We ran PET-MAD-S 1.6 (machine-learned potential) on Nb4TeSe3S4 in Pm (remark: doubtful: it includes the strain energy of another functional's geometry) and found that its mixing energy relative to NbSeS and NbTeS in the R3m structure is -2.599 meV atom⁻¹.